DFT-PBE run on Gd2SiS (R-3m) finished: atomic volume = 24.1 Å3/atom
DFT-r2SCAN run on RhSi3P3 (#8) finished: formation energy from the elements = -0.49 eV per atom